{"compound": "decomposition of chemisorbed or physisorbed AlH(CH3)2Cl to surface-bound Al(CH3)2Cl and H on Al/Co-terminated CoAl(110)", "method": "r2SCAN+rVV10//rev-vdW-DF2", "remark": "this method puts whole depositions too far uphill; the slab's lower magnetic state isn't used", "ΔE_r (each adsorbed species calculated separately) [eV]": -0.29}
{"compound": "an O vacancy in amorphous In-Zn oxide (In:Zn = 1:2)", "system": "156-atom sample no. 3, Fermi level at the conduction band minimum, against ½O2", "method": "HISS", "remark": "a learned potential made the glass; not checked against measurements", "E_form,min + E_mig (long-range), charge +2 [eV]": 3.72}